First-principles data

At the r²SCAN with HSE06 band edges level, a sulfur atom occupying a nitrogen lattice site (SN) in MgHfN2 in I4_1/amd (Δμ at the growth limit of lowest defect ΔHf) shows a defect formation energy E^f for a mid-gap Fermi level of 1.34 eV. At the r²SCAN with HSE06 band edges level, S vacancy in Mg2ZnSe2S in Cmc21 (in the growth that favours it most) shows an energy of formation for net charge +2 with the electron chemical potential at the VBM of -1.23 eV, an energy of formation for net charge +1 with the electron chemical potential at the VBM of 0.67 eV, an energy of formation for net charge 0 with the electron chemical potential at the VBM of 2.23 eV, an energy of formation for net charge -1 with the electron chemical potential at the VBM of 5.57 eV and an energy of formation for net charge -2 with the electron chemical potential at the VBM of 9.14 eV. According to CCSD(T) embedded in RPA+, the germanium–vacancy pair moving on the silicon sublattice in silicon (Si) (diamond-cubic, neutral charge state) (remark: HSE06's own value at that k-point differs by 0.33 eV from that with the cell's usual sampling, so the defect's levels disperse or its state differs; The program warned of gap_may_close; The program warned of embedding_orbital_count_uncertain and gap_may_close; this method missed its lab check) has an energy barrier for migration in three dimensions of 0.50 eV. At the DFT (r2SCAN) level, an eta-Ti3NiAl2N(100) slab (terminated by 4 Ti over Ti) shows a work function φ of 3.78 eV. According to hybrid DFT (HSE06), N on Se's site in ZnIn2TeSe3 in P1 (site 1a at 0.39 0.92 0.26) (remark: further charges may be stable) has an E(0/-) - E_VBM of 0.64 eV and an E_CBM - E(0/-) of 1.02 eV. At the DFT (r2SCAN) level, the (110) surface of Ti3Rh2Pt in Cmmm (ending in Ti over Rh, Ti and Pt and, on the other side, ending in Rh over Ti and Pt) shows a surface energy γ̄ (mean of top and bottom surfaces) of 2.40 J/m^2 and a mean tensile surface stress averaged over in-plane directions of 3.3 N/m. According to r²SCAN with HSE06 band edges, a native gallium interstitial (Ga_{i}) in Ca3Ga2N4 in C2/c (Δμ at the growth limit of lowest defect ΔHf) has a defect formation energy E^f for a mid-gap Fermi level of 4.30 eV. At the DFT (r2SCAN) level, the (001) surface of YbPdGa in Pnma (ending in Ga over Pd) shows a tensile surface stress τ averaged over in-plane directions of 0.4 N/m. According to PBE0, N on O's site next to Zr on Sc's site in cubic Sc2O3 in Ia-3 has a binding energy of the complex (positive means attraction) for N_{O}^{2+} + Zr_{Sc}^{+} -> (N_{O}–Zr_{Sc})^{3+} of -0.66 eV, a binding energy of the complex (positive means attraction) for N_{O}^{+} + Zr_{Sc}^{+} -> (N_{O}–Zr_{Sc})^{2+} of -0.21 eV, a binding energy of the complex (positive means attraction) for N_{O}^{0} + Zr_{Sc}^{+} -> (N_{O}–Zr_{Sc})^{+} of 0.08 eV, a binding energy of the complex (positive means attraction) for N_{O}^{-} + Zr_{Sc}^{+} -> (N_{O}–Zr_{Sc})^{0} of 0.64 eV and a binding energy of the complex (positive means attraction) for N_{O}^{-} + Zr_{Sc}^{-} -> (N_{O}–Zr_{Sc})^{2-} of 0.10 eV. At the DFT (r2SCAN) level, a CaCu5-type YNi5(0001) slab (terminated by YNi2 over 3 Ni) shows a work function φ of 4.28 eV. At the CCSD(T) embedded in RPA+ level, Fe migration by the interstitial mechanism in In2O3 (bixbyite, charge +3, unpaired electrons: 5) (remark: this method missed its lab check) shows an energy barrier for migration in three dimensions of 1.22 eV. According to r²SCAN with HSE06 band edges, a fluorine atom occupying a sulfur lattice site (FS) in AgGaSiS4 in I-4 has a full width at half maximum of the emission band at 300 K for hole capture at charge 0 of 0.55 eV.